Calculated properties

At the LDA on r²SCAN+rVV10 geometries level, a freestanding Ga$_{2}$O$_{3}$ membrane with (100) faces and 6 cation layers, taken from the β polymorph (C2/m) (indexed on a 12.2 × 3.0 × 5.8 Å cell, 2×1 cell, bare, doped with 1 Si for Ga and 1 N for O per 35 Å² cell, dopants in the second cation layer) (remark: the same calculation in r2SCAN+rVV10 missed its lab check) shows a segregation energy relative to the film center (negative = favorable) of -0.142 eV per Si.
According to PBEsol on r²SCAN+rVV10 geometries, an isolated slab with 6 metal-atom layers built from bulk P21/c HfO$_{2}$ in the (111) orientation (clean surfaces, 1 substitutional Si for Hf in a 49 Å² lateral cell, dopants in the second cation layer) (remark: the same calculation in r2SCAN+rVV10 missed its lab check) has a segregation energy relative to the film center (negative = favorable) of -0.435 eV per Si.